When Cl substituting for Co at the B20 CoSi(001)/O-terminated α-quartz SiO2(0001) coincidence interface (one solute atom per 1.54 nm², matched at 8:7 surface cells, rotated by 0°, SiO2 strained by 2.9% and 1.8%) is calculated with PBEsol (remark: the same calculation in r2SCAN missed its lab check; an idealized interface, with no sites tried inside the SiO2; the partner has distorted; the host has moments that may be an artifact; the interface was relaxed in a higher electronic state; the fracture surfaces are metastable; the conductor would break within itself first; the bare oxygen-rich face may have a lower form), the Rice-Wang change in the work of separation per solute atom (negative if embrittling) (solute on the CoSi fracture surface) is -0.99 eV.
When decomposition of adsorbed CHCN to adsorbed CH and adsorbed CN on the Cu(111) surface is calculated with rev-vdW-DF2 (remark: not checked against measurements), the reaction energy (each species adsorbed separately) is 0.68 eV.
When the gas-phase reaction [GeEt2]2 → 2 GeEt2 is calculated with r2SCAN-D4//PBE0-D3(BJ) (remark: not checked against measurements), the dissociation enthalpy at 298 K is 183.9 kJ/mol.
We ran ωB97M-V/C-PCM//B3LYP-D4 with no outer waters on [Zn(H2O)6]²⁺ + C3H3NS ⇌ [Zn(C3H3NS)(H2O)5]²⁺ + H2O in water (ligand, in any protonation state: thiazole) (remark: the same calculation in ωB97M-V/SMD missed its lab check) and found that its log10 of the binding constant at 25 °C is 1.4.
We ran PBEsol on Cr migration by the interstitial mechanism in HfZrO4 in Pc (an ordered alloy, path: the lowest for long-range travel along one line, charge +3) (remark: not checked against measurements) and found that its migration barrier is 3.06 eV.
We ran PBE0-D3(BJ)//ωB97X-D3(BJ) on the gas-phase ligand exchange Ir(C2H4)2Cp + Al(CH3)3 → Ir(C2H4)2(CH3) + Al(CH3)2Cp (remark: not checked against measurements) and found that its reaction enthalpy at 298 K is 144.4 kJ/mol.
We ran r2SCAN+rVV10 on a C atom (in C3H9Si; bonded to 3 H and Si, and to Ru of the surface; one of 2 alike) of reacted SiMe3Cl (split into C3H9Si (on Ru) and Cl (on Ru)) on bare Ru(0001) surface (coverage 0.99 per nm²) (remark: other products may be lower) and found that its shortest bond length C-H is 1.09 Å, its longest bond length C-H is 1.12 Å, its bond length C-Si is 1.92 Å, its bond length C-Ru (to the surface) is 2.54 Å and its height above the adsorbate-free surface's top heavy atom is 2.6 Å.
When the gas-phase dissociative electron attachment e⁻ + ReBr3 → ReBr2 + Br⁻ is calculated with ωB97M-V//ωB97X-D3(BJ) (remark: not checked against measurements), the thermochemical threshold energy at 0 K is -0.57 eV.
When V_O with 2 added H near the a-Al2O3/a-InGaZn4O7 interface (1.0 Å into the amorphous InGaZn4O7 from interface 1) is calculated with HSE06 (remark: one site in one model; a metastable level; this method missed its lab check), the transition level above valence band of amorphous InGaZn4O7 (+1/0) is 1.06 eV.
We ran scalar-relativistic MP2 on an isolated pair of neutral Zr and Te atoms (lowest electronic state found, classical scattering by the repulsive part of the potential, by centre-of-mass energy) (remark: not checked against measurements; less sure, as one determinant describes the pair poorly) and found that its momentum-transfer cross section (at 100 eV) is 5.62 Å², its momentum-transfer cross section (at 300 eV) is 3.47 Å², its momentum-transfer cross section (at 1000 eV) is 1.89 Å² and its momentum-transfer cross section (at 3000 eV) is 1.02 Å².
We ran HSE06 on r2SCAN geometries on an In atom (neighbours O at 2.07, 2.09, 2.17, 2.18 and 2.30 Å; nearest metal In at 3.14 Å; 5.12 Å from the defect) at an O vacancy holding one H (charge 0; as H on metal; the missing O was bonded to 3 In; nearest metals In at 1.6 Å, In at 2.1 Å, In at 2.4 Å, In at 3.1 Å and In at 3.8 Å) in amorphous-phase In2O3 (remark: not checked against measurements; a learned potential made the glass; this method's Ga and In couplings were 30 to 70% too small in two measured radicals; the isotropic part lacks core polarization; this form is never the stable one in HSE06) and found that its isotropic ¹¹⁵In hyperfine coupling is 110 MHz, its principal ¹¹⁵In hyperfine value (smallest in size) is 107 MHz, its principal ¹¹⁵In hyperfine value (middle in size) is 107 MHz and its principal ¹¹⁵In hyperfine value (largest in size) is 116 MHz.
When Hf0.5Zr0.5O2 in the polar orthorhombic Pca2_1 structure with La replacing 6.25% and Sc replacing 6.25% of the cations, charge-balanced by vacancies on 3.12% of the O sites (stress-free, one quasi-random Hf14Zr14La2Sc2O62 cell) is calculated with PBEsol (remark: not checked against measurements; the polar phase is strongly distorted), the Hill bulk modulus is 198 GPa and the Hill shear modulus is 82 GPa.
We ran detailed balance with unit sticking on r2SCAN+rVV10//rev-vdW-DF2 on single-atom F adsorbate on the Rh(111) facet (remark: the same calculation in rev-vdW-DF2 missed its lab check on binding energies; the slab's lower magnetic state isn't used) and found that its log10 of the desorption rate constant in s⁻¹ (200 °C) is -25.2, its log10 of the desorption rate constant in s⁻¹ (300 °C) is -18.3 and its log10 of the desorption rate constant in s⁻¹ (400 °C) is -13.5.
When the initial uptake of tricarbonyl(trimethylenemethane)ruthenium after the inhibitor (dimethylamino)trimethylsilane (100 Pa; a layer with a one-molecule gap in each cell wherever it stays) on (100)-oriented Cu2O carrying 5.6 OH/nm² in bridge sites (simulating copper's native oxide) relative to an amorphous SiO2 substrate carrying 4.1 OH/nm² (precursor at 10 Pa) is calculated with transition-state theory on rev-vdW-DF2//r2SCAN+rVV10 (no better than guessing on published processes) (remark: this method missed its lab check on sticking probabilities; first steps on ideal surfaces, not a film's selectivity; one patch of a glass that a learned potential made; the limits are for a further step that takes 1 s or no time; the reference surface relaxed to a lower form; the slab has a lower form; this approach missed its lab check on selectivity; uptake on SiO2 is rough; uptake on oxidised Cu may be too low), the lower limit of log10 of the uptake rate on oxidised Cu over that on SiO2 (150 °C) is -2.0, the lower limit of log10 of the uptake rate on oxidised Cu over that on SiO2 (250 °C) is -3.6, the upper limit of log10 of the uptake rate on oxidised Cu over that on SiO2 (150 °C) is 5.3 and the upper limit of log10 of the uptake rate on oxidised Cu over that on SiO2 (250 °C) is 6.4.
We ran r2SCAN+rVV10 on one triplet O2 molecule in fluorosilicate glass (SiOF) with 7% F (modelled as Si36F8O68) (at one cell's lowest site, centred 3.2 Å from the nearest atom of the undisturbed glass, closest contact O to F 3.14 Å, at rest) (remark: the glass is a bond-switching model; the search can miss sites where the gas takes an electron or reacts) and found that its Bader charge of the molecule is -0.01 e, its share of the free molecule's spin that stays on it is 1, its bond length in the molecule is 1.225 Å, its largest displacement of an atom of the glass is 0.02 Å and its strain energy of the glass is 0.00 eV.
We ran ωB97M-V//r2SCAN+rVV10 on the reaction pyrrole → NC4H4* + H* (by N-H scission) on OH-terminated amorphous HfO2 (6.7 OH nm⁻²) (1.19 nm² cell) (remark: r2SCAN+rVV10 missed its lab check on barriers; a higher saddle may lie on the way; an approximate top, which may be no true saddle; one patch of a glass that a learned potential made) and found that its activation barrier (from the adsorbed state) is 0.66 eV and its transition-state energy (relative to the separated reactants) is -0.30 eV.